Calculated properties

Within r²SCAN, the (10-11) surface of Li3V2Sb4 (P63/mmc) is found to have a surface energy σ of 0.8 J/m^2.
GeTe2 (101) (#122) was studied in r2SCAN+rVV10, where its surface energy σ equals 0.3 J/m^2.
Ti11Ba4O26 (010) (#1) was studied in r2SCAN+U, where its surface energy σ equals 0.8 J/m^2.
MoTaN (001) (#129) was studied in r²SCAN, where its surface energy σ equals 1.4 J/m^2.
The (213) surface of CuPN2 (I-42d) was studied in r2SCAN+rVV10 (remark: may be polar), where its surface energy σ equals 1.9 J/m^2.
Within r2SCAN+rVV10, the (121) surface of Al5As3Se3 (Pmm2) is found to have a surface energy σ of 0.9 J/m^2.
Within r²SCAN, the (116) surface of MgCdGe2P4 (I-4) is found to have a surface energy σ of 0.8 J/m^2.
Within r²SCAN, the (001) surface of BaLaMgRuO6 (I-4) (remark: may be polar) is found to have a surface energy σ of 1.3 J/m^2.
The (21-34) surface of La3ScO6 (R-3) was studied in r²SCAN, where its surface energy σ equals 0.9 J/m^2.
TiBi2O5 (010) (#36) was studied in r²SCAN, where its surface energy σ equals 0.7 J/m^2.
POBr2F (010) (#14) was studied in r2SCAN+rVV10, where its surface energy σ equals 0.1 J/m^2.
Within r²SCAN, Fe7Mn2 (11-22) (#164) is found to have a surface energy σ of 2.2 J/m^2.